First-principles data

Formula & Space group & Case & Method & Remark & Surface energy [J/m2] \\
\hline
Cd₄MgSTe₄(010) surface & Cm & film thickness 4.6 Å & DFT (LDA) & doubtful: it includes the strain energy of another functional's geometry & 0.36 \\
ZnCdSeTe(112̄0) surface & P3m1 & film thickness 8.5 Å & DFT-PBEsol & - & 0.15 \\
cubic boron arsenide(110) surface & F4̄3m & film thickness 11.8 Å & PET-MAD-S 1.6 (machine-learned potential) & - & 1.60 \\
chalcopyrite silver thiogallate(110) surface & - & film thickness 14.0 Å & DFT (r2SCAN) & - & 0.46 \\
O3-MoLiO₂(112̄0) surface & - & film thickness 6.9 Å & DFT (LDA) & doubtful: it includes the strain energy of another functional's geometry & 2.25 \\
umangite (Cu₃Se₂) & - & (100) facet, film thickness 6.2 Å & PET-OMat-S (machine-learned potential) & - & 1.00 \\
CoNiSi₄ (cobalt nickel silicide) & C2/m & (001) facet, film thickness 12.8 Å & DFT (LDA) & - & 2.12 \\
MgZnO2 & R-3m & (11-20) surface, 6.1 Å film & DFT (LDA) & doubtful: it includes the strain energy of another functional's geometry & 2.00 \\
ZnSnO3 & C2/m & (001) surface, 11.8 Å film & SevenNet-0 (machine-learned potential) & - & 0.55 \\
Ni-Fe compound NiFe & C2/m & (100) facet, film thickness 16.2 Å & MACE-MPA-0 (machine-learned potential) & - & 2.15 \\
orthorhombic barium hydride(010) surface & - & film thickness 4.1 Å & optB88-vdW & doubtful: it includes the strain energy of another functional's geometry & 0.56 \\
TiGeSi(110) surface & F222 & film thickness 8.4 Å & DFT-PBEsol & - & 2.13 \\
L12 Pt3Ni & Pm-3m & (111) surface, 4.5 Å film & MEAM (force field) & not the ground state & 1.68 \\
Pt₂GeSi(100) surface & Pmn2₁ & film thickness 5.4 Å & PET-OMat-S (machine-learned potential) & - & 1.18 \\
Ni-Au-Ag compound Ni₂AuAg & C2/m & (010) facet, film thickness 5.5 Å & DFT (LDA) & doubtful: it includes the strain energy of another functional's geometry & 1.95 \\
Sb₄Se₃Te₃(010) surface & C2/m & film thickness 4.2 Å & DFT (LDA) & doubtful: it includes the strain energy of another functional's geometry & 0.32 \\
Mn-Zn compound MnZn & Pm3̄m & (110) facet, film thickness 12.7 Å & DFT-PBE & not the ground state & 1.55 \\
GaAlO₃ (gallium aluminum oxide) & R3c & (112̄0) facet, film thickness 4.9 Å & PBEsol+D3(BJ) & doubtful: it includes the strain energy of another functional's geometry & 2.21 \\
Mg-In compound MgIn & P4/mmm & (110) facet, film thickness 4.6 Å & DFT-PBEsol & - & 0.69 \\
D022 tantalum trialuminide(100) surface & I4/mmm & film thickness 3.8 Å & EAM (force field) & - & 1.14 \\
Ti-Ga compound Ti₂Ga & P6₃/mmc & (101̄0) facet, film thickness 7.8 Å & PET-OMat-S (machine-learned potential) & - & 1.98 \\
L12 Ag₃Au(111) surface & - & film thickness 4.7 Å & DFT-PBEsol & - & 1.00 \\
ZrSi2-type hafnium disilicide(001) surface & - & film thickness 3.7 Å & PET-MAD-S 1.6 (machine-learned potential) & - & 1.67 \\
D022 NbPd3 & I4/mmm & (100) surface, 3.9 Å film & DFT-PBE & doubtful: it includes the strain energy of another functional's geometry & 1.95 \\